Calculated properties

[r2SCAN+rVV10] clean w-ZnO(10-10), ligand transfer O* + BBr3 → O-BBr2* + Br*, which hands Br to a top Zn atom (originally bonded to 3 O), 1.34 nm² cell (remark: not checked against measurements): ΔE_rxn (separated reactants → product) = -3.40 eV
[ωB97M-V//r2SCAN+rVV10] Si(001)-(2×1):H with rebonded SB steps, reaction SnCl4(g) + H* → SnCl3* + HCl(g) (exchange with a surface group; the two bonds swap partners) at a surface Si atom that is rebonded to a step, 4.73 nm² cell (remark: not checked against measurements): energy change on going from the separated reactants to the separated products = -0.43 eV
[r2SCAN+rVV10//rev-vdW-DF2] the reaction CH2N* → CH2* + N* on Ru(0001) (remark: not checked against measurements): ΔE_rxn (species adsorbed separately) = -0.51 eV
[r2SCAN+rVV10//rev-vdW-DF2] surface reaction CH2OH_ads → HCHO_ads + H_ads on Al3Sc(111), Al/Sc termination (remark: not checked against measurements): ΔE_rxn (species adsorbed separately) = -1.21 eV